First-principles data

According to rVV10, C₁₂H₁₂N₂Te₂ [P-1, No. 2] (P = 1 GPa) has an electron band mass of 0.86 mₑ.
At the LDA level, InAl₂P₃ [C2/m, No. 12] (remark: doubtful) shows an electron band mass of 0.23 mₑ.